formula, system, functional, remark, energy of mixing from MoSe2 and MoTe2 as such sheets [meV/atom]
Mo4Te7Se, sheet, Stillinger-Weber (force field), doubtful: the cell and its end members may not have kept one structure, 8.745
Mo4Se7Te, sheet, DFT (PBE), doubtful: the cell and its end members may not have kept one structure, 4.371